formula & system & functional & remark & result \\
\hline
clean Si(001)-(2×1) surface with Sb as the topmost atomic layer & neutral Al atom on Si's site, 2.36 nm² supercell & rev-vdW-DF2//r2SCAN+rVV10 & r2SCAN+rVV10 missed its lab check & segregation energy from the ninth to the second atomic layer, negative if favourable -0.46 eV; energy change on moving the atom from the ninth to the third layer, between dimer rows -0.32 eV; fourth-layer segregation energy between the dimer rows, referenced to the ninth layer, negative if favourable -0.19 eV; segregation energy to the 4th atomic layer from the 9th, under a dimer row (negative = energetically favored) 0.12 eV; segregation energy from layer 9 to layer 6, negative if favorable -0.01 eV \\
clean Si(001)-2×1, with its top layer of As & neutral Ge atom on Si's site, 2.36 nm² cell & HSE06-D3(BJ)//r2SCAN+rVV10 & r2SCAN+rVV10 missed its lab check & segregation energy from the ninth to the second atomic layer, negative if favourable -0.02 eV; energy change on moving the atom from the ninth to the third layer, between dimer rows -0.06 eV; E(layer 3, under a dimer row) − E(layer 9) 0.07 eV; fourth-layer segregation energy between the dimer rows, referenced to the ninth layer, negative if favourable -0.05 eV; segregation energy to the 4th atomic layer from the 9th, under a dimer row (negative = energetically favored) 0.04 eV; segregation energy from layer 9 to layer 6, negative if favorable 0.00 eV \\
clean Si(001)-2×1, with its top layer of P & neutral P atom on Si's site, 2.36 nm² cell & r2SCAN+rVV10 & this method missed its lab check & segregation energy from the ninth to the second atomic layer, negative if favourable 0.25 eV; energy change on moving the atom from the ninth to the third layer, between dimer rows 0.26 eV; E(layer 3, under a dimer row) − E(layer 9) -0.48 eV; fourth-layer segregation energy between the dimer rows, referenced to the ninth layer, negative if favourable 0.15 eV; segregation energy to the 4th atomic layer from the 9th, under a dimer row (negative = energetically favored) -0.28 eV; segregation energy from layer 9 to layer 6, negative if favorable -0.03 eV \\